Computed values

crystal; space group; case; functional; remark; surface energy σ [J m⁻²]
(110)-oriented lithium metasilicate surface; Cmc21, No. 36; slab thickness = 14.0 Å; rigid-ion Morse (force field); -; 1.01
(11-20)-oriented Al2AsSb surface; R3m, No. 160; slab thickness = 4.2 Å; r2SCAN+rVV10; doubtful: it includes the strain energy of another functional's geometry; 0.65